Calculated properties

rhombohedral KLuPtHfO<sub>6</sub> (R3) / r2SCAN+rVV10 / calculated band gap: 2.27 eV
monoclinic PdTeBr (P2<sub>1</sub>/m) / r2SCAN+rVV10 / density: 7.12 g/cm³ / energy above competing phases: 65 meV/atom / cohesive energy: 3.18 eV/atom / states at Fermi level: 0.63 per eV per atom
rhombohedral TlCrS<sub>2</sub> (R3m) / r2SCAN with spin-orbit coupling in second variation / anisotropy constant K in r2SCAN: -0.01 MJ/m³ / anisotropy energy per magnetic atom in r2SCAN: -0.004 meV / orbital moment of the most magnetic atom in r2SCAN: -0.022 μB
trigonal U<sub>7</sub>As<sub>2</sub>N<sub>10</sub> (P-3m1) / r2SCAN / formation energy: -1.57 eV per atom
cubic AgIF<sub>6</sub> (Fm-3m) / HSE06 / calculated least direct gap: 4.43 eV / density: 3.25 g/cm³
Li2BeSiO4 (C2221) / r2SCAN / formation energy: -2.82 eV per atom
Mn9O8Cl2 (P1) / r2SCAN / volume: 14.1 Å³ per atom
monoclinic LiHo(CN<sub>2</sub>)<sub>2</sub> (C2/m) / r2SCAN+rVV10 / formation energy: -0.90 eV per atom